First-principles data

Calculations on ordered Sr₀.₅Ca₀.₅ZrO₃ (space group #148) with hybrid DFT (HSE06) yield a theoretical minimum direct band gap of 6.49 eV.
With PBE0, we obtain for LaLi₃N₂ (space group #206) a theoretical minimum direct band gap of 3.52 eV, a density of 3.96 g/cm³ and an E_hull (compound itself excluded from the hull) of 0 meV per atom.
With DD-RSH-CAM with spin-orbit coupling, we obtain for calcium tellurate (space group #13) an offset of the lowest direct gap above the band gap calculated with DD-RSH-CAM of 0.00 eV.
Calculations on the (031) surface of Mn3Fe9Si4 (space group Amm2) with DFT (r2SCAN) yield a surface energy γ of 1.93 J/m².
With DFT (r2SCAN), we obtain for the (10-10) surface of BaAg35 (space group P-6m2) a surface energy γ of 0.70 J/m².
With hybrid DFT (HSE06), we obtain for defect chalcopyrite zinc aluminum telluride a theoretical minimum direct band gap of 2.56 eV and a theoretical band-gap energy (incl. SOC) of 2.15 eV.
Calculations on the (11-1) surface of Cd11Zn4AlPTe15 (space group Cm) with DFT (r2SCAN) yield a surface energy γ of 0.27 J/m².
Calculations on Bi₂CHf₂ (space group #166) with r²SCAN+rVV10 yield a theoretical bandgap energy of 0.00 eV.